First-principles data

| Crystal | Space group | System | Theory | Remark | Relaxation energy (charge -2, from the geometry of charge -1) [eV] | Huang Rhys factor (charge -2, from the geometry of charge -1) |
|---|---|---|---|---|---|---|
| monoclinic HfO2 | P21/c | F on O's site next to a vacancy of O, on the O site with 4 Hf neighbours at a mean 2.20 Å and the O site with 3 Hf neighbours at a mean 2.08 Å, net spin 0 μB at charge -1 and 1 μB at charge -2 | DFT-HSE06 | a lower electronic state was found; from an extrapolated curve; such values missed their lab check | 0.66 | 18 |